Simulation summary

formula  case  functional  remark  lowest principal value of the force dipole tensor at defect charge q = -1, Fermi level at the top of the valence band (positive when it dilates the crystal) [eV]  second-largest principal value of the elastic dipole tensor Pij at q = -1 with the Fermi level at the valence band edge (positive sign for expansion) [eV]  largest principal value of the elastic dipole tensor in charge state -1 with the Fermi level at the VBM (positive for lattice expansion) [eV]
rhombohedral perovskite LaAlO3  Ca_{La}-Ca_{La} complex, lowest formation energy configuration for each q  HSE  rough, as the host's stress is far from linear; the supercell may bias an open shell's anisotropy; not checked against measurements  -10.8  -2.7  -0.1